DFT results

compound & symmetry & system & method & remark & result \\
\hline
4H-carborundum & - & B–vacancy defect pair (B_Si–V_Si), charge-state-specific ground-state geometry & r2SCAN & the spin is unsure; the pair may not be bound; not checked against measurements & lowest principal value of the elastic dipole (positive if it expands the crystal) (charge -3, Fermi level at the valence band top) -10.6 eV; middle principal value of the elastic dipole (positive if it expands the crystal) (charge -3, Fermi level at the valence band top) -5.2 eV; highest principal value of the elastic dipole (positive if it expands the crystal) (charge -3, Fermi level at the valence band top) 7.1 eV \\
hafnium zirconate (HfZrO4) & Pc, #7 & Ga–Ta defect pair (Ga_Hf–Ta_Hf), atomically ordered alloy, global-minimum geometry for each charge state q & r2SCAN & not checked against measurements & lowest principal value of the elastic dipole (positive if it expands the crystal) (charge 0) -8.9 eV; middle principal value of the elastic dipole (positive if it expands the crystal) (charge 0) -8.1 eV; highest principal value of the elastic dipole (positive if it expands the crystal) (charge 0) 0.4 eV \\
monoclinic HfO2 & P21/c & Mg on Hf's site next to S on O's site, in its lowest form at each charge & r2SCAN & not checked against measurements & lowest principal value of the elastic dipole (positive if it expands the crystal) (charge +2, Fermi level at the valence band top) 4.7 eV; middle principal value of the elastic dipole (positive if it expands the crystal) (charge +2, Fermi level at the valence band top) 13.4 eV; highest principal value of the elastic dipole (positive if it expands the crystal) (charge +2, Fermi level at the valence band top) 14.3 eV \\
rutile germanium(IV) oxide & P42/mnm, #136 & Br in an interstitial position, at the lowest point of the migration energy curve & PBEsol & a rival form or path lies close; not checked against measurements & lowest principal value of the elastic dipole (positive if it expands the crystal) (charge -1, Fermi level at the valence band top) 15.1 eV; middle principal value of the elastic dipole (positive if it expands the crystal) (charge -1, Fermi level at the valence band top) 42.2 eV; highest principal value of the elastic dipole (positive if it expands the crystal) (charge -1, Fermi level at the valence band top) 49.5 eV \\